Calculated properties

[RPBE] Al(Zr) Σ11 (113)/[1-10] symmetric tilt grain boundary, fcc Al host with Zr at the boundary, Γ = 1/0.93 atoms/nm² (remark: the same calculation in r2SCAN missed its lab check; may depend on the cell's size): minimum segregation energy over all sites, relative to a substitutional site in bulk Al (negative if bound) = -0.21 eV